Computed values

According to DD-RSH-CAM, an interstitial Pd atom (Pdᵢ) in ZrO₂ (space group P4₂/nmc) has a distance from the Pd atom to its nearest neighbour, O (charge +4) of 1.95 Å, a distance from the Pd atom to its nearest neighbour, O (charge +2) of 1.96 Å, a distance from the Pd atom to its nearest neighbour, O (charge +1) of 2.14 Å and a distance from the Pd atom to its nearest neighbour, O (charge 0) of 2.25 Å. According to DD-RSH-CAM, Pd on Hf's site in monoclinic HfO2 (space group P21/c) has a distance from the Pd atom to its nearest neighbour, O (charge -3) of 2.09 Å, a displacement of the Pd atom from the lattice site (charge -3) of 0.70 Å, a distance from the Pd atom to its nearest neighbour, O (charge -4) of 1.95 Å and a displacement of the Pd atom from the lattice site (charge -4) of 1.25 Å. At the DD-RSH-CAM level, an interstitial Pd atom (Pdᵢ) in B-Ta₂O₅ shows a distance from the Pd atom to its nearest neighbour, O (charge +4) of 1.90 Å, a distance from the Pd atom to its nearest neighbour, O (charge +3) of 1.94 Å, a distance from the Pd atom to its nearest neighbour, O (charge +2) of 2.09 Å, a distance from the Pd atom to its nearest neighbour, O (charge +1) of 2.05 Å and a distance from the Pd atom to its nearest neighbour, O (charge 0) of 1.98 Å. At the HSE06 level, an interstitial Pd atom (Pdᵢ) in α-Al₂O₃ (space group R3̄c) shows a distance from the Pd atom to its nearest neighbour, O (charge +2) of 2.08 Å, a distance from the Pd atom to its nearest neighbour, O (charge +1) of 2.07 Å, a distance from the Pd atom to its nearest neighbour, O (charge 0) of 2.03 Å and a distance from the Pd atom to its nearest neighbour, O (charge -2) of 2.18 Å. According to DD-RSH-CAM, an interstitial Pd atom (Pdᵢ) in rutile SnO₂ has a distance from the Pd atom to its nearest neighbour, O (charge +4) of 1.91 Å, a distance from the Pd atom to its nearest neighbour, O (charge +3) of 1.91 Å, a distance from the Pd atom to its nearest neighbour, O (charge +2) of 1.93 Å and a distance from the Pd atom to its nearest neighbour, O (charge +1) of 2.03 Å. According to DD-RSH-CAM, Pd incorporated on the Si sublattice (Pd(Si)) in α-quartz SiO₂ has a distance from the Pd atom to its nearest neighbour, O (charge -2) of 2.03 Å, a displacement of the Pd atom from the lattice site (charge -2) of 0.59 Å, a distance from the Pd atom to its nearest neighbour, O (charge -3) of 2.10 Å, a displacement of the Pd atom from the lattice site (charge -3) of 0.59 Å, a distance from the Pd atom to its nearest neighbour, O (charge -4) of 2.04 Å and a displacement of the Pd atom from the lattice site (charge -4) of 0.93 Å. At the DD-RSH-CAM level, interstitial Pd in cubic Y2O3 (space group Ia-3) shows a distance from the Pd atom to its nearest neighbour, O (charge -3) of 2.45 Å. According to DD-RSH-CAM, Pd on Si's site in Si2ON2 (space group Cmc21) has a distance from the Pd atom to its nearest neighbour, O (charge -1) of 1.92 Å, a displacement of the Pd atom from the lattice site (charge -1) of 0.43 Å, a distance from the Pd atom to its nearest neighbour, O (charge -2) of 2.01 Å, a displacement of the Pd atom from the lattice site (charge -2) of 0.41 Å, a distance from the Pd atom to its nearest neighbour, O (charge -3) of 2.03 Å and a displacement of the Pd atom from the lattice site (charge -3) of 0.70 Å. At the HSE06 level, an interstitial Pd atom (Pdᵢ) in PbZrO₃ (space group Pbam) (remark: this charge state isn't settled) shows a distance from the Pd atom to its nearest neighbour, O (charge -4) of 2.28 Å. According to DD-RSH-CAM, Pd incorporated on the Ti sublattice (Pd(Ti)) in rutile TiO₂ (space group P4₂/mnm) has a distance from the Pd atom to its nearest neighbour, O (charge 0) of 1.98 Å, a displacement of the Pd atom from the lattice site (charge 0) of 0.00 Å, a distance from the Pd atom to its nearest neighbour, O (charge -1) of 2.02 Å, a displacement of the Pd atom from the lattice site (charge -1) of 0.00 Å, a distance from the Pd atom to its nearest neighbour, O (charge -2) of 2.12 Å and a displacement of the Pd atom from the lattice site (charge -2) of 0.00 Å.